Calculated properties

Formula  Symmetry  Case  Method  Remark  Result
amorphous In-Ga-Zn oxide (In:Ga:Zn = 2:3:1)  -  Ga atom (bonded to 5 O; to 4 O without the defect; 3.73 Å from the defect) at interstitial H (charge +1; as a hydroxyl; nearest metals Ga at 2.5 Å, Ga at 2.6 Å, Ga at 2.6 Å, Zn at 2.7 Å and In at 2.8 Å)  LAK on r2SCAN geometries  such values missed their lab check; a learned potential made the glass  ⁷¹Ga NMR quadrupolar coupling parameter C_Q -21.3 MHz
additional molybdenum atom in the amorphous Y2Si2O7 matrix  -  charge +1, mean over cells' lowest sites  r2SCAN  this method missed its lab check; a learned potential made the glass  distance between Mo and the closest atom 2.02 Å
one N atom on free-standing monolayer h-BN with a 21.8° tilt grain boundary of pentagons and heptagons containing B–B bonds  -  the relaxed defect's two sides differ, and one is called the upper, at the transition state for passing through  r2SCAN+rVV10  bonds of the sheet break open; changing places with one of the sheet's atoms may be far easier  harmonic wavenumber ν̃ of the highest-frequency guest mode (rigid membrane) 1354 cm⁻¹; 2nd highest harmonic wavenumber of the guest with the sheet frozen 740 cm⁻¹; 3rd highest guest frequency from a partial Hessian with the sheet frozen, negative if imaginary -193 cm⁻¹
zircon-type HfO4Si  -  point defect Si_Hf, net spin 0 μB at charge 0 and 1 μB at charge -1  HSE06  -  trap level Et − Ev (0/−1) 5.20 eV; trap depth Ec − Et (0/−1) 2.04 eV
amorphous oxide with a metal composition of In:Ga:Zn = 3:2:1  -  Zn atom (bonded to 5 O; 2.98 Å from the defect) at an O vacancy (charge +2; the missing O was bonded to 2 In, 1 Ga and 1 Zn; nearest metals In at 2.4 Å, In at 2.5 Å, Ga at 2.6 Å, Zn at 2.9 Å and Zn at 3.0 Å)  HSE06 on r2SCAN geometries  such values missed their lab check; a learned potential made the glass  electric quadrupole interaction constant C_Q(⁶⁷Zn) 30.5 MHz
W(001)/orthorhombic Hf0.5Zr0.5O2/W(001) stack with 6.0 extra O atoms per nm²  -  O atom (bonded to 1 Si at 1.65 Å, 2 Hf at 2.35 to 2.54 Å and 1 Zr at 2.40 Å; bonded to the added Si; 4.1 Å into the orthorhombic Hf0.5Zr0.5O2 from the electrode's outer plane that the polarization points towards) at Si on Zr's site (3.5 Å into the orthorhombic Hf0.5Zr0.5O2 from the electrode's outer plane that the polarization points towards) in a stack  PBEsol ΔSCF on r2SCAN geometries  atoms' shifts narrowly missed their lab check; one small model of the interface; the stack has a lower, rebuilt form; atoms move off their sites; the oxide's binding energies are probably too high  O 1s XPS peak position in binding energy (EF = 0, calibrated to one measured peak) 532.35 eV
α-AlF3(01-12) at its sixfold site  -  reaction Al(CO)* + 3 F* → Al vacancy + AlF3(CO)(g) at a top Al atom (originally bonded to 6 F), 1.92 nm² cell  HSE06-D3(BJ)//r2SCAN+rVV10  not checked against measurements; a state may be metastable  ΔE_des of the etch product 4.89 eV
one Cl atom on free-standing graphene with a single C vacancy whose 3 rim atoms are replaced by N  -  -  HSE06-D3(BJ) on r2SCAN+rVV10 geometries  barely checked against measurements  energy required to remove the atom from its most stable site to the free-atom state 1.33 eV; deepest-site energy with respect to half a Cl2 molecule -0.02 eV; deepest-site energy with respect to the adsorbed atom on the undefected layer -0.65 eV
reaction Ti(C6H6)2(g) + 2 SiH3N(CH3)2(g) → TiSi2(s) + C6H6(g) + 2 CH3NCH2(g) + 3 C2H2(g) + 4 H2(g)  -  -  RPBE//rev-vdW-DF2  this method missed its lab check, putting depositions too far uphill  reaction energy (electronic) 6.97 eV; reaction free energy at 200 °C with each gas at 1 bar 1.58 eV; reaction free energy at 300 °C with each gas at 1 bar 0.61 eV; reaction free energy at 400 °C with each gas at 1 bar -0.37 eV
organosilicate glass (SiCOH) with 25% of its bridges as Si-CH2-Si (Si32C16O48H32 model)  -  reaction Si-O + H2S → Si-SH + H-O of one molecule with one Si-O bond, at one 1.62 Å bond picked as typical, with the attacked Si bonded to 3 O and 1 C, and the leaving O to 2 Si at an angle of 133° to the bond, before the molecule comes  r2SCAN+rVV10  the glass is a bond-switching model  Bader atomic charge Q of the attacked silicon centre 3.15 e; QTAIM charge of the leaving O atom -1.64 e
Ge(111) terminated with one F per outermost Ge atom  -  etch step (*Ge)GeF3 + F(g) → *Ge• + GeF4(g) (F• breaking the last Ge-Ge back bond; once the site has reacted with 2 F2), 1.25 nm² cell  RPBE//r2SCAN+rVV10  not checked against measurements; an adsorbed atom starts beneath the surface  energy of reaction between the separated reactants and the separated products -4.09 eV
reaction Rh(cod)(Cp)* → Rh(cod)* + (Cp)* on Rh(211) precovered with 7.9 O per nm²  -  1.78 nm² cell, cod: 1,5-cyclooctadiene  harmonic transition-state theory on rev-vdW-DF2  this method missed its lab check on clean surfaces' barriers; the surface itself rearranges; the layer rearranges into a higher form than its reference, and a lower one may exist; an adsorbate's ring lies on the surface, and has nearly left its metal; may be too fast, as any rise to the separated fragments isn't counted  log10 kf(200 °C) in s⁻¹ 13.0; log10 kf(300 °C) in s⁻¹ 13.1; log10 kf(400 °C) in s⁻¹ 13.1
planar-constrained hexagonal h-Zn0.67Mg0.33O with 16.7% of the cations replaced by Ca  -  stress-free, one quasi-random Zn24Mg16Ca8O48 cell  r2SCAN+rVV10  not checked against measurements  a 3.528 Å; cell parameter c 4.399 Å
hydroxylated cubic bixbyite In2O3(111) (3.4 bridging OH/nm²)  -  C atom (in C5H5Mg; bonded to H, 2 C and Mg; one of 5 alike) of the adsorbed product of the step O-H* + MgCp2 → O-Mg(C5H5)* + CpH, coverage 0.56 per nm²  PBEsol ΔSCF on r2SCAN+rVV10 geometries  its lab check passed, but had no case like this; the product may have lower forms  C 1s binding energy (referenced to the vacuum level of the adsorbate-free surface, calibrated to one measured line) 288.61 eV
an antiparallel bilayer of H-WTe2 midway between AbA BaB and AbA CbC stacking  -  sites lettered from the bottom, anions in capitals  optB86b-vdW  not checked against measurements; sensitive to the choice of valence shells  stacking energy relative to AbA BaB 42.40 meV per unit cell; van der Waals gap (distance between facing atomic planes) 3.641 Å
gas-phase redistribution reaction SiH2(CH3)2 + SiH4 → 2 SiH3CH3  -  -  transition-state theory with Eckart tunneling on ωB97M-V//ωB97X-D3(BJ)  not checked against measurements  log10 of the reaction efficiency k/k_coll at 100 °C in the high-pressure limit -45.0; log10 of the reaction efficiency k/k_coll at 200 °C in the high-pressure limit -36.4; log10 of the reaction efficiency k/k_coll at 300 °C in the high-pressure limit -30.8; log10 of the reaction efficiency k/k_coll at 400 °C in the high-pressure limit -26.8
ordered Hf0.5Zr0.5O2  Pc, No. 7  (C_O + Y_Zr) complex, polar orthorhombic phase, Hf and Zr in alternate (001) planes, charge +2, spin 1/2, on the O site with 2 Hf and 2 Zr at a mean 2.19 Å, about C1 symmetry  r2SCAN on HSE06 geometries  -  N↑ − N↓ summed over all C atoms 0.56 electrons; N↑ − N↓ summed over all Hf atoms 0.09 electrons; N↑ − N↓ summed over all O atoms 0.26 electrons; N↑ − N↓ summed over all Y atoms 0.00 electrons; N↑ − N↓ summed over all Zr atoms 0.09 electrons
hydroxylated (-111) surface of monoclinic HfO2 with 2.3 terminal and 2.3 bridging OH groups per nm²  -  O atom (in C4FeO4; bonded to C, and to Hf of the surface; one of 2 alike) of the adsorbed product of the step Fe(CO)5 → Fe(CO)4* + CO, coverage 0.76 per nm²  r2SCAN ΔSCF on r2SCAN+rVV10 geometries  not checked against measurements; the product may have lower forms; less sure, as electrons probably drifted into a level that the hole pulls down  core-level O 1s binding-energy shift relative to O bonded to C in gaseous Fe(CO)5, a mean over 5 such atoms -1.48 eV; final-state component of the O 1s core-level shift (CLS) vs. O bonded to C in gas-phase Fe(CO)5, mean of 5 such atoms -1.34 eV
amorphous In-Ga oxide (In:Ga = 1:1)  -  H atom (neighbours Ga at 1.55 Å (which has 3 O), In at 2.29 Å (5 O); nearest O at 2.60 and 2.63 Å) at interstitial H (charge -1; as H on metal; nearest metals Ga at 1.5 Å, In at 2.3 Å, Ga at 3.2 Å, In at 3.3 Å and Ga at 3.3 Å)  HSE06 on r2SCAN geometries  such values missed their lab check, which had only other elements; a learned potential made the glass; usually not the lowest form at this charge  ²H quadrupole coupling constant C_Q 0.080 MHz; electric field gradient asymmetry parameter 0.10
baddeleyite (O2Zr)  -  point defect W_i  DD-RSH-CAM  -  shortest W–O bond length, q = -2 2.08 Å
homogeneous gas reaction in which SiH3OCH3 and BH3 swap ligands to yield SiH4 and BH2OCH3  -  -  PBE0-D3(BJ)//ωB97X-D3(BJ)  not checked against measurements  activation enthalpy at 298 K relative to the separated reactants on the singlet surface -24.0 kJ/mol
gas-phase dissociation InCl2(iPr-amd) → InCl2 + iPr-amd  -  iPr-amd: N,N'-diisopropylacetamidinato  B2GP-PLYP-D3(BJ)//ωB97X-D3(BJ)  not checked against measurements  bond dissociation energy at 0 K 3.86 eV
bare Cu(111)  -  intact adsorbed AsH2(tBu), coverage 1.14 per nm²  r2SCAN on r2SCAN+rVV10 geometries  -  Φ (with adsorbate) 3.59 eV
the reaction ZrCp2Cl* → ZrCpCl* + (Cp)* on Si-terminated ZrSi2(021) (axes c < a < b)  -  -  RPBE//rev-vdW-DF2  DFT didn't follow the whole path  Ea from the adsorbed reactant 1.17 eV
bare cubic TaN(100), distorted  -  surface Ta atom (bonded to 5 N, and to Ru of the adsorbate; level with the adsorbate-free surface's top heavy atom) beside intact adsorbed Ru(EtCp)2, coverage 0.65 per nm²  RPBE ΔSCF on r2SCAN+rVV10 geometries  its lab check passed, but had no case like this; the thin slab distorts; the surface is metastable, as it has a lower form; a lower magnetic state wasn't used; partly dissociated, with a bond stretched by over 18%; the slab is probably too thin, so it may be 0.4 eV off; a bond of the surface opens  Ta 4f7/2 binding energy shift relative to the substrate peak -0.16 eV
amorphous SiO2 surface model (OH coverage = 4.1 nm⁻²)  -  gain peak (mostly the O-H stretch of weakly hydrogen-bonded OH bonded to Si) in the infrared difference spectrum (after less before, reacting groups only, field normal to the surface, 20 cm-1 line width) of the step O-H* + SiMe3Cl → O-SiMe3* + HCl, 1.5 nm² cell  r2SCAN+rVV10  such values missed their lab check in r2SCAN+rVV10; one small patch, and a learned potential made the glass; the product may have lower forms  wave number (harmonic) 3780 cm⁻¹
gas-phase protolysis SiH(N(CH3)2)3 + HI → SiI(N(CH3)2)3 + H2  -  -  transition-state theory with Eckart tunneling on ωB97M-V//ωB97X-D3(BJ)  this method missed its lab check on rates; a far lower saddle may exist  log10 of the high-pressure-limit rate constant (cm³ molecule⁻¹ s⁻¹) at 100 °C -29.7; log10 of the high-pressure-limit rate constant (cm³ molecule⁻¹ s⁻¹) at 200 °C -26.4; log10 of the high-pressure-limit rate constant (cm³ molecule⁻¹ s⁻¹) at 300 °C -24.2; log10 of the high-pressure-limit rate constant (cm³ molecule⁻¹ s⁻¹) at 400 °C -22.6
single Os adatom on 1L-WSe2  -  -  rev-vdW-DF2  the same calculation in r2SCAN+rVV10 missed its lab check on barriers; the adatom is metastable, as it's lower once it enters or rearranges the surface; assumes that the spin changes freely along the path  activation energy for adatom hopping along the easiest direction 1.382 eV
bare Ir(111)  -  band of the bend of SiH bonded to three Ir (the lower in wavenumber of 2 such; one mode per cell) at the reacting site after the step SiH3* → SiH2* + H* (earlier: SiH4 dissociates at its bond to H), 1.0 nm² cell  PBEsol  not checked against measurements; one H had left the Si atom beforehand, which the equation doesn't show; the product may have lower forms  integrated IR absorption intensity per cell, polarised along the surface normal 0.0 km/mol
amorphous Ga-Zn-O with Ga:Zn = 1:1  -  O vacancy with one H 3.2 Å away (charge 0; as H on metal; the missing O was bonded to 2 Ga and 1 Zn; the metals nearest to the vacant site are Ga at 1.6 Å, Zn at 1.7 Å, Zn at 2.6 Å, Ga at 3.1 Å and Ga at 3.2 Å)  HSE06  not checked against measurements; a learned potential made the glass  E(q) − [E(q+1) + E(q−1)]/2 (positive means charge state q is never stable) 1.22 eV
amorphous oxide with a metal composition of In:Ga:Zn = 3:1:2  -  Ga atom (bonded to 4 O; 3.38 Å from the defect) at an O vacancy with one H 2.8 Å away (charge -1; as H on metal; the missing O was bonded to 2 In, 1 Ga and 1 Zn; the metals nearest to the vacant site are In at 1.5 Å, In at 2.1 Å, Zn at 2.2 Å, Ga at 2.2 Å and Ga at 3.4 Å)  r2SCAN  such values missed their lab check; a learned potential made the glass; metals trap two of the electrons, and in HSE06 such forms are almost never as stable as charge +1  ⁷¹Ga NMR quadrupolar coupling parameter C_Q 22.6 MHz; electric field gradient asymmetry parameter 0.37
amorphous Ga-Zn-O with Ga:Zn = 5:1  -  O atom (bonded to 3 Ga at 1.84 to 1.97 Å), defect-free, quenched sample 6  r2SCAN  such values missed their lab check; a learned potential made the glass  ¹⁷O C_Q 6.35 MHz; electric field gradient asymmetry parameter 0.17